{"formula": "sapphire (aluminum(III) oxide)", "case": "(Cl_O + La_Al) complex, q = 0, S = 1/2, approximately C1 symmetry", "xc": "PBEsol on HSE06 geometries", "remark": "this charge is never the stable one", "net spin on all the Al atoms [electrons]": 0.32, "net spin on all the Cl atoms [electrons]": 0.04, "net spin on all the La atoms [electrons]": 0.24, "net spin on all the O atoms [electrons]": 0.41}
{"formula": "wurtzite AlN", "sg": "P63mc", "case": "B on Al's site next to Li on Al's site, charge 0, spin 1, about C1 symmetry", "xc": "r2SCAN on HSE06 geometries", "net spin on all the Al atoms [electrons]": 0.00, "net spin on all the B atoms [electrons]": -0.02, "net spin on all the Li atoms [electrons]": 0.05, "net spin on all the N atoms [electrons]": 1.96}